Simulation summary

Formula, Symmetry, Case, Functional, Result
V3Zn, Pm-3n, lattice fixed to that of V3Au, r²SCAN, density of states within about 0.2 eV of the Fermi energy 0.844 states/eV per atom; spin polarisation of the electronic states near the Fermi level 4.40 %; max. atomic spin moment ms 0.673 μB
ZrNbAl6, Cmmm, -, LDA, density of states within about 0.2 eV of the Fermi energy 0.269 states/eV per atom
Cu3Au-type PdCu3, -, at a pressure of 3 GPa, r²SCAN-L, density of states within about 0.2 eV of the Fermi energy 0.378 states/eV per atom; mean Fermi velocity ⟨vF⟩ 7.014 10⁵ m/s
Sr2PtCoSi2, P-4m2, -, HSE12s, density of states within about 0.2 eV of the Fermi energy 0.271 states/eV per atom